First-principles data

When TmVO4 [I41/a] is calculated with r2SCAN shifted to the HSE06 gap, the real part of the refractive index at 589 nm with the electric field perpendicular to c is 2.30 and the refractive index along the c axis at 589 nm is 2.15. We ran r2SCAN shifted to the HSE06 gap on ErAlTeO6 [P-31c] and found that its real part of the refractive index at 589 nm with the electric field perpendicular to c is 1.86 and its refractive index along the c axis at 589 nm is 1.82. When CsSnBi [P63mc] is calculated with r2SCAN+rVV10 shifted to the HSE06 gap, the real part of the refractive index at 589 nm with the electric field perpendicular to c is 4.28 and the refractive index along the c axis at 589 nm is 3.28. We ran r2SCAN+rVV10 shifted to the HSE06 gap on C12H10Cl3N2Sb [P-1] and found that its principal refractive index at 589 nm (axis inclined 39° to c) is 1.78, its RI at 589 nm (vibration direction 44° from b) is 2.07 and its principal refractive index at 589 nm (28° from a) is 2.46. When Cs4CuP2Cl12 [C2/m] is calculated with r2SCAN+rVV10 shifted to the HSE06 gap, the principal refractive index at 589 nm (27° from a) is 2.00, the principal refractive index at 589 nm (axis inclined 49° to c) is 2.08 and the index of refraction along b at a wavelength of 589 nm is 2.40. When Fr3CoF6 [P-1] is calculated with r2SCAN+U shifted to the HSE06 gap, the principal refractive index at 589 nm (axis inclined 52° to c) is 1.59, the RI at 589 nm (vibration direction 36° from b) is 1.60 and the principal refractive index at 589 nm (axis inclined 40° to c) is 1.61. We ran r2SCAN shifted to the HSE06 gap on Ho4GaSbS9 [Aea2] and found that its a-axis refractive index at 589 nm is 2.92, its index of refraction along b at a wavelength of 589 nm is 2.85 and its refractive index along the c axis at 589 nm is 2.76. We ran r2SCAN shifted to the HSE06 gap on NaSbCl2F4 [P42/m] and found that its real part of the refractive index at 589 nm with the electric field perpendicular to c is 1.56 and its refractive index along the c axis at 589 nm is 1.49. When TlSbO3 [P-31c] is calculated with r2SCAN+rVV10 shifted to the HSE06 gap, the real part of the refractive index at 589 nm with the electric field perpendicular to c is 2.17 and the refractive index along the c axis at 589 nm is 2.13. We ran r2SCAN shifted to the HSE06 gap on BaCe2NiS5 [I4/mcm] and found that its real part of the refractive index at 589 nm with the electric field perpendicular to c is 3.00 and its refractive index along the c axis at 589 nm is 3.98. When AcBiCd2O6 [R3] is calculated with r2SCAN shifted to the HSE06 gap, the real part of the refractive index at 589 nm with the electric field perpendicular to c is 2.24 and the refractive index along the c axis at 589 nm is 2.18. When Rb3InS3 [C2/m] is calculated with r2SCAN+rVV10 shifted to the HSE06 gap, the principal refractive index at 589 nm (axis inclined 38° to c) is 1.92, the index of refraction along b at a wavelength of 589 nm is 1.99 and the principal refractive index at 589 nm (49° from a) is 2.00. We ran r2SCAN shifted to the HSE06 gap on Cu2(PO4)(OH) [P21/c] and found that its index of refraction along b at a wavelength of 589 nm is 1.77, its principal refractive index at 589 nm (12° from a) is 1.83 and its principal refractive index at 589 nm (axis inclined 25° to c) is 1.89. We ran r2SCAN shifted to the HSE06 gap on Ag3ZnF6 [P21/c] and found that its index of refraction along b at a wavelength of 589 nm is 1.89, its principal refractive index at 589 nm (axis inclined 12° to c) is 1.40 and its principal refractive index at 589 nm (18° from a) is 1.90. When LiTmSiO4 [Pnma] is calculated with r2SCAN shifted to the HSE06 gap, the a-axis refractive index at 589 nm is 1.72, the index of refraction along b at a wavelength of 589 nm is 1.71 and the refractive index along the c axis at 589 nm is 1.70. When Rb3Ac2PuS6 [C2/m] is calculated with r2SCAN+rVV10 shifted to the HSE06 gap, the n (λ = 589 nm, E nearly ⊥ ab) is 1.97, the index of refraction along b at a wavelength of 589 nm is 2.08 and the principal refractive index at 589 nm (3° from a) is 2.08.